Simulation summary

Task: estimate the r2SCAN result for geikielite (MgTiO3) [R-3] (-1.5% uniaxial strain along [0001]).
Answer: total energy per atom referenced to zero strain 1.959 meV/atom and uniaxial stress σ (positive in tension) -3.778 GPa

Q: What does PET-MAD-S 1.6 (machine-learned potential) give for orthorhombic BaSrCuAs2 [No. 36] (+4.5% shear strain between [001] and [010]) (remark: doubtful: it relaxed to a cell whose proportions differ from the given one's by over 8%)?
A: The total energy per atom referenced to zero strain is 0.697 meV/atom and the σ_shear is 0.609 GPa.

Q: What does optB88-vdW give for CdI2-type SiS2 [No. 164] (+0.5% uniaxial strain along [11-20])?
A: The total energy per atom referenced to zero strain is 0.235 meV/atom and the uniaxial stress σ (positive in tension) is 0.891 GPa.

Q: What does rev-vdW-DF2 give for columbite-type SnO2 (+1.8% shear strain between [010] and [100])?
A: The total energy per atom referenced to zero strain is 1.282 meV/atom and the σ_shear is 1.823 GPa.